DFT results

Sr3Zn4Al4 (I-43m) was studied in r2SCAN meta-GGA, where its avg. Bader vol. (Sr) equals 21.2 Å3, its avg. Bader vol. (Zn) equals 30.3 Å3 and its avg. Bader vol. (Al) equals 17.2 Å3. C<sub>12</sub>H<sub>13</sub>CuN<sub>3</sub>O<sub>8</sub> (P-1, triclinic) was studied in r²SCAN+rVV10, where its avg. Bader vol. (N) equals 9.9 Å3, its avg. Bader vol. (H) equals 4.3 Å3, its avg. Bader vol. (Cu) equals 10.0 Å3, its avg. Bader vol. (C) equals 9.0 Å3 and its avg. Bader vol. (O) equals 16.4 Å3. Within r2SCAN meta-GGA, Sr<sub>6</sub>Pd<sub>2</sub>Pt (Pnnm, orthorhombic) is found to have an avg. Bader vol. (Sr) of 31.3 Å3, an avg. Bader vol. (Pd) of 55.2 Å3 and an avg. Bader vol. (Pt) of 50.9 Å3. Within r²SCAN+U, LiMnGe2O6 (C2/c) is found to have an avg. Bader vol. (Li) of 3.5 Å3, an avg. Bader vol. (Mn) of 8.0 Å3, an avg. Bader vol. (Ge) of 7.5 Å3 and an avg. Bader vol. (O) of 14.4 Å3. Within r2SCAN meta-GGA, Y<sub>2</sub>Ni<sub>2</sub>Ga (Immm, orthorhombic) is found to have an avg. Bader vol. (Y) of 16.0 Å3, an avg. Bader vol. (Ni) of 19.1 Å3 and an avg. Bader vol. (Ga) of 21.5 Å3. MgRh3In2 (Cmmm) was studied in r2SCAN meta-GGA, where its avg. Bader vol. (Mg) equals 5.3 Å3, its avg. Bader vol. (Rh) equals 20.0 Å3 and its avg. Bader vol. (In) equals 14.9 Å3. Mg<sub>2</sub>Pd<sub>2</sub>Pt<sub>3</sub> (C2/m, monoclinic) was studied in r2SCAN meta-GGA, where its avg. Bader vol. (Mg) equals 5.2 Å3, its avg. Bader vol. (Pd) equals 18.0 Å3 and its avg. Bader vol. (Pt) equals 20.4 Å3. Within r2SCAN meta-GGA, Sr<sub>2</sub>MgAu<sub>4</sub>Ga<sub>3</sub> (P-4m2, tetragonal) is found to have an avg. Bader vol. (Sr) of 19.2 Å3, an avg. Bader vol. (Mg) of 7.1 Å3, an avg. Bader vol. (Au) of 29.9 Å3 and an avg. Bader vol. (Ga) of 17.8 Å3. C<sub>12</sub>H<sub>8</sub>AgF<sub>6</sub>N<sub>6</sub>P (P-1, triclinic) was studied in r²SCAN+rVV10, where its avg. Bader vol. (Ag) equals 21.1 Å3, its avg. Bader vol. (C) equals 9.7 Å3, its avg. Bader vol. (P) equals 2.1 Å3, its avg. Bader vol. (N) equals 12.9 Å3, its avg. Bader vol. (H) equals 6.1 Å3 and its avg. Bader vol. (F) equals 14.1 Å3. RbAgMnCl<sub>4</sub> (P2<sub>1</sub>/m, monoclinic) was studied in r²SCAN+U+rVV10, where its avg. Bader vol. (Rb) equals 28.0 Å3, its avg. Bader vol. (Ag) equals 20.6 Å3, its avg. Bader vol. (Mn) equals 13.1 Å3 and its avg. Bader vol. (Cl) equals 31.2 Å3. NbVW2 (Immm) was studied in r2SCAN meta-GGA, where its avg. Bader vol. (Nb) equals 14.9 Å3, its avg. Bader vol. (V) equals 11.2 Å3 and its avg. Bader vol. (W) equals 18.3 Å3. WSb3(PO4)6 (R3) was studied in r²SCAN+U, where its avg. Bader vol. (W) equals 8.5 Å3, its avg. Bader vol. (Sb) equals 12.1 Å3, its avg. Bader vol. (P) equals 2.8 Å3 and its avg. Bader vol. (O) equals 16.5 Å3.